CsAlBP2O8(OH) [P21/c, monoclinic] / r2SCAN+SOC / spin-splitting energy ΔE (VB): 0.00 meV / valence-band linear Rashba/Dresselhaus spin-splitting coefficient: 0.00 eV Å / magnitude of the conduction-band spin splitting: 0.00 meV / linear spin-splitting coefficient of the conduction band: 0.00 eV Å
RhZnGa2 [Cmcm, orthorhombic] / r2SCAN / average Bader charge of Rh: -0.90 e / average Bader charge of Zn: 0.35 e / average Bader charge of Ga: 0.27 e